First-principles data

Within PBEsol on HSE06 bands + spin-orbit coupling, zinc-blende GaP in F-43m (+0.5% biaxial strain in the (001) plane) is found to have an isotropically averaged electron mobility μe at room temperature of 411.4 cm² V⁻¹ s⁻¹, a mean electron mobility in the plane of strain at room temperature of 550.6 cm² V⁻¹ s⁻¹, an electron mobility perpendicular to the strained plane at room temperature of 133.1 cm² V⁻¹ s⁻¹, a hole mobility at room temperature averaged over x, y and z of 277.4 cm² V⁻¹ s⁻¹, an in-plane averaged hole mobility μh (strained plane, T = 300 K) of 264.3 cm² V⁻¹ s⁻¹ and a 300 K hole mobility in the direction normal to the strained plane of 303.5 cm² V⁻¹ s⁻¹. Experiment gives unstrained GaP (F-43m) an electron mobility of 160 cm²/(V s) (low-field). Experiment gives unstrained GaP (zincblende, F-43m) a hole mobility of 150 cm²/(V s) (300 K).
ZnSiN2 in P3m1 was studied in PBEsol on HSE06 bands + spin-orbit coupling, where its isotropically averaged electron mobility μe at room temperature equals 461.7 cm² V⁻¹ s⁻¹, its basal-plane component of the electron mobility tensor at room temperature equals 488.5 cm² V⁻¹ s⁻¹, its mobility of electrons parallel to the c axis at room temperature equals 408.1 cm² V⁻¹ s⁻¹, its mean electron mobility in the plane of strain at room temperature equals 488.5 cm² V⁻¹ s⁻¹, its electron mobility perpendicular to the strained plane at room temperature equals 408.1 cm² V⁻¹ s⁻¹ and its hole mobility at room temperature averaged over x, y and z equals 28.72 cm² V⁻¹ s⁻¹.
Within PBEsol on HSE06 bands + spin-orbit coupling, ZnO (at a pressure of 4 GPa) is found to have an isotropically averaged electron mobility μe at room temperature of 285.8 cm² V⁻¹ s⁻¹, a basal-plane component of the electron mobility tensor at room temperature of 310.7 cm² V⁻¹ s⁻¹ and a mobility of electrons parallel to the c axis at room temperature of 236.0 cm² V⁻¹ s⁻¹. Experiment gives ZnO (P63mc) at ambient pressure an electron mobility of 150 cm²/(V s) (in the basal plane). Experiment gives ZnO (adamantine, P63mc) at ambient pressure an electron mobility of 200 cm²/(V s) (300 K, Hall mobility). Experiment gives ZnO (wurtzite, P63mc) at ambient pressure an electron mobility of 170 cm²/(V s) (single crystal, along c, 300 K, Hall mobility).